According to ωB97M-V//ωB97X-D3(BJ), gaseous VO(NH2) (name: amidooxovanadium) has a change in the anion's energy on relaxing from the neutral's geometry of -0.09 eV. According to DD-r2SCAN, a pair made of Zn-site Li and In-site Sn in indium gallium zinc oxide (space group P2/m) (cations ordered, energetically most favourable configuration at each charge) (remark: the pair may not be bound; the supercell may bias an open shell's anisotropy; not checked against measurements) has a lowest principal value of the elastic dipole (positive if it expands the crystal) (charge +1, Fermi level at the valence band top) of -3.4 eV, a middle principal value of the elastic dipole (positive if it expands the crystal) (charge +1, Fermi level at the valence band top) of -2.7 eV and a highest principal value of the elastic dipole (positive if it expands the crystal) (charge +1, Fermi level at the valence band top) of 1.7 eV. According to RPBE, boron at the Σ17 (530)[001] symmetric tilt boundary of bcc Mo (one solute per 0.87 nm² of boundary area) (remark: only its sign in r2SCAN was checked against measurements) has a Rice-Wang change in the work of separation per solute atom (negative if embrittling) (solute at its most stable site on either fracture surface) of 0.21 eV. According to ωB97X-D3(BJ), gaseous Ru(allyl)Br(CO)3 (name: (allyl)bromotricarbonylruthenium) has a Hirshfeld charge on the Ru atom of 0.32 e, a Hirshfeld charge on the allyl ligand of -0.03 e, a Hirshfeld charge on the Br atom of -0.32 e, a least positive Hirshfeld charge on one carbonyl ligand of -0.01 e and a most positive Hirshfeld charge on one carbonyl ligand of 0.03 e. At the HSE06 + a hydrogenic model with r2SCAN's band mass level, O-site Cl in magnesium monoxide (space group Fm-3m) (remark: the host's gap may be too narrow; this method missed its lab check) shows a transition level above valence band (+1/0) of 6.49 eV and a transition level below conduction band (+1/0) of 0.05 eV. At the PBE0-D3(BJ)/SMD//B3LYP-D4 level, the aqueous cleavage of the Si-Si bond of SiH(OH)-SiH2 in the ring SiH(OH)(SiH2)3 (a cluster model of amorphous silicon) by HF (3 further explicit waters, etchant at 1 mol/L, associative path) (remark: this method missed its lab check; in ωB97M-V/SMD it lies below a neighboring minimum, so is no barrier from that side) shows a Gibbs energy of the third transition state relative to the separated reactants (H transfer, 25 °C) of 14.6 kJ/mol. According to r²SCAN, an In atom (neighbours O at 2.05, 2.06, 2.10, 2.26 and 2.27 Å; nearest metal Ga at 3.20 Å) in a-In–Ga–Zn–O with cation ratio In:Ga:Zn = 2:1:1 (pristine structure from quench run 1) (remark: not checked against measurements; a learned potential made the glass) has an initial-state In 1s binding-energy shift (relative to its element's mean in the defect-free film) of 0.14 eV. At the r2SCAN+rVV10 level, the band of the antisymmetric N-H stretch of weakly hydrogen-bonded NH2 bonded to Al and Hf (one mode per cell) at the reacting site after the step N-H* + Hf(NEtMe)4 → N-Hf(NEtMe)3* + HNEtMe on AlN(10-10) fully covered with Al–NH2 and N–H groups (one adsorbate per top-layer Al or N) (0.9 nm² per periodic cell) (remark: noisy force constants; the product may have lower forms; rough for a hydrogen-bonded group) shows an anharmonic wavenumber (Morse estimate) of 3269 cm-1. According to scalar-relativistic CCSD(T), an isolated neutral Ni–Rb atom pair (lowest state found, referenced to the free atoms) (remark: not checked against measurements) has an interaction energy (1.4 Å apart) of 15.33 eV, an interaction energy (1.5 Å apart) of 9.234 eV, an interaction energy (1.6 Å apart) of 5.589 eV, an interaction energy (2.2 Å apart) of -0.109 eV and an interaction energy (2.4 Å apart) of -0.728 eV. At the r2SCAN+rVV10 level, wurtzite Al0.67Sc0.33N doped with 8.33% Ga on the cation sites ((0001)-oriented film at +1% biaxial strain, single Al28Sc16Ga4N48 special quasirandom structure, monodomain) (remark: this method missed its lab check) shows a piezoelectric constant d33,f of a clamped film (along its normal) of 15.13 pm/V. According to optB88-vdW//r2SCAN+rVV10, (ethylcyclopentadienyl)(pyrrolyl)ruthenium adsorbed on bare C54-TiSi2(001) (1.57 nm² cell) (remark: not checked against measurements; the adsorbed molecule has a nearly broken bond; the slab has a lower form) has a molecular adsorption energy (negative if bound) of -4.32 eV. According to HSE06 ΔSCF, a Zn atom (bonded to 4 O at 1.89 to 2.12 Å; 6.2 Å into the amorphous InGa3Zn2O8 from the interface) in a stack of a-HfO2/a-InGa3Zn2O8 stack (remark: atoms' shifts narrowly missed their lab check; one small model of the interface) has a core-level Zn 2p binding-energy shift (relative to the mean line inside the amorphous InGa3Zn2O8) of 0.33 eV. At the RPBE on r2SCAN geometries level, Cu diffusion via vacancies in tungsten monocarbide (space group P-6m2) (substituting for C, as a complex with a vacant C site) (remark: not checked against measurements) shows a solute-vacancy binding energy (positive if they attract) of 0.32 eV. At the scalar-relativistic MP2 level, an isolated neutral Si–Te atom pair (lowest state found, referenced to the free atoms) (remark: not checked against measurements) shows an interaction energy (1.2 Å apart) of 54.91 eV, an interaction energy (1.3 Å apart) of 36.49 eV, an interaction energy (1.4 Å apart) of 23.34 eV, an interaction energy (1.5 Å apart) of 13.91 eV, an interaction energy (1.6 Å apart) of 7.214 eV and an interaction energy (1.8 Å apart) of -0.550 eV. According to r2SCAN+rVV10, the reaction Mo(PhEt)(PhEt·H)* + H2 → MoH(PhEt)* + PhEt·H2 on amorphous SiO2 with 4.1 OH per nm², carrying the product of O-H* + Mo(PhEt)2 → O-Mo(PhEt)(PhEt·H)* (in-plane cell area 1.45 nm²) (remark: not checked against measurements; one patch of a glass that a learned potential made; the precursor's own reaction is doubtful; the slab has a lower form) has a reaction energy (from the separated reactants to the adsorbed products) of 0.46 eV, a reaction energy (from the separated reactants to the separated products) of 1.78 eV and a desorption energy of the gaseous product of 1.32 eV. According to HSE06, an In-site vacancy in bixbyite diindium trioxide (charge 0, spin 1/2, on the In site with 6 O at a mean 2.19 Å, about C2 symmetry, nucleus: In with 5 O at 2.09 to 2.19 Å, 2.51 Å from the atom with the most spin, mean of 2 alike) (remark: the isotropic part lacks core polarization) has a principal ¹¹⁵In hyperfine value (smallest in size) of -27.8 MHz, a principal ¹¹⁵In hyperfine value (middle in size) of -29.0 MHz and a principal ¹¹⁵In hyperfine value (largest in size) of -30.1 MHz. At the rev-vdW-DF2//r2SCAN+rVV10 level, the removal of one surface atom as Al(g) on initially bare Al(110), after adsorbing 2.2 N per nm² (0.90 nm² cell) (remark: not checked against measurements; a rebuilt layer, which a real surface needn't reach; an upper bound) shows a removal energy (at the easiest site found, with any ligands taken from the surface) of 3.51 eV. According to RPBE//r2SCAN+rVV10, the etch step (*Ge)2(*GeH)SiF + HF(g) + H2O(g) → (*Ge)(*GeH)SiF2 + *GeH + H2O(g) (HF breaking the Si-Ge back bond, with H2O as the proton's relay; Ge in place of three of the site's Si neighbours) on Si(100)-(2×1):H with one H on each dimer atom (1.18 nm² slab cell) (remark: not checked against measurements) has a co-adsorption energy of both molecules before reaction (negative if bound) of -0.03 eV, a reaction energy (from the separated reactants to the separated products) of -0.25 eV, a reaction energy (from the separated reactants to the adsorbed products, before desorption) of -0.14 eV and a desorption energy of the gaseous product of -0.11 eV. At the DD-PBE0 on HSE06 geometries level, an oxygen–zirconium divacancy in monoclinic zirconium(IV) oxide (space group P21/c) (S = 1/2 center of charge -1 and roughly C1 symmetry, on the O site coordinated by 3 Zr at 2.09 Å on average) (remark: this charge is never the stable one) shows a net spin on all the O atoms of 1.02 electrons and a net spin on all the Zr atoms of -0.03 electrons. At the HSE06 on r2SCAN geometries level, InAs (F-43m) with 6.25% of the As atoms replaced by Ge (1.1×10²¹ cm⁻³) (periodic impurity array (q = 0), undoped r2SCAN+rVV10 latt. params., w/o SOC) (remark: not checked against measurements) shows a shift of the valence band edge on doping (aligned at the host's cores) of 0.200 eV, a spectral weight kept by the valence band edge of 93 %, a share of the valence band edge on Ge of 9.8 %, a shift of the conduction band edge on doping (aligned at the host's cores) of 0.138 eV, a spectral weight kept by the conduction band edge of 98 % and a share of the conduction band edge on Ge of 3.3 %. According to LC-ωPBE-D3(BJ)/SMD//B3LYP-D4, ethylenediamine-assisted hydrolysis of the Si–O bond in SiF3-OSi(OH)3 (SiO2 cluster model) in aqueous solution (explicit solvation by 3 further H2O, 1 mol dm⁻³ etchant, by an associative mechanism) (remark: this method missed its lab check) has a Gibbs energy of the third intermediate relative to the separated reactants (adduct, 25 °C) of -61.9 kJ/mol, a Gibbs energy of the fourth transition state relative to the separated reactants (Si-O breaks and H transfer, 25 °C) of -27.0 kJ/mol and a Gibbs energy of the product complex relative to the separated reactants (25 °C) of -60.3 kJ/mol. At the ωB97M-V//ωB97X-D3(BJ) level, the gas-phase dissociation Co(allyl)(CO)3⁻ (rearranged) → Co(CO)3 + allyl⁻ (remark: not checked against measurements; the double hybrid and the other functionals disagree) shows a dissociation energy at 0 K of 2.27 eV. According to HSE06 on r2SCAN geometries, a Ga atom (bonded to 5 O; to 4 O without the defect; 3.41 Å from the defect) at an O vacancy holding two H (charge 0; as two H on metals; the missing O was bonded to 3 Ga; nearest metals Ga at 1.6 Å, Ga at 1.8 Å, Ga at 2.7 Å, Ga at 2.8 Å and Ga at 3.4 Å) in amorphous Ga2O3 (remark: such values missed their lab check; a learned potential made the glass) has a quadrupole coupling C_Q of ⁷¹Ga of 20.6 MHz. According to LDA, Hf0.5Zr0.5O2, polar orthorhombic Pca21 structure, O sublattice 1.56% vacant with no charge compensation (stress-free, one Hf16Zr16O63 SQS, monodomain, 1 = long axis, 3 = polarization direction with fluorite as the nonpolar reference) (remark: not checked against measurements) has a piezoelectric constant e33 of -1.80 C/m², a piezoelectric constant e31 of -1.17 C/m², a piezoelectric constant e32 of -1.51 C/m², a piezoelectric constant e15 of -0.15 C/m² and a piezoelectric constant e24 of 0.74 C/m².